Computed values

ordered Hf0.5Zr0.5O2 (space group Pc), defect pair of La substituting for Zr and W substituting for Hf, ordered alloy phase; hybrid DFT (HSE06) (remark: shallow levels aren't counted); highest charge state in which the defect is stable 2 e